Computed values

| Compound | Space group | System | Method | Remark | Result |
|---|---|---|---|---|---|
| Al₂GeMgN₄ | I-42m | - | DFT (r2SCAN) | - | κ_L along the highest-κ direction at 300 K (r2SCAN, BTE) 93.58 W m⁻¹ K⁻¹ |
| CaGeN | C2/m | temperature: 300 | DFT (r2SCAN) | without scattering by electrons | κ_L along the highest-κ direction at 300 K (r2SCAN, BTE) 6.27 W m⁻¹ K⁻¹; directionally averaged lattice thermal conductivity κ_l at 300 K for a monoisotopic composition (Peierls–Boltzmann equation, r2SCAN) 4.71 W m⁻¹ K⁻¹; aa component of the lattice thermal conductivity tensor at 300 K (BTE with r2SCAN force constants) 3.21 W m⁻¹ K⁻¹; κ_ph(300 K) parallel to b from the Peierls–Boltzmann equation at the r²SCAN level 4.50 W m⁻¹ K⁻¹; c-axis lattice thermal conductivity at 300 K from the Boltzmann transport equation with r2SCAN 5.03 W m⁻¹ K⁻¹ |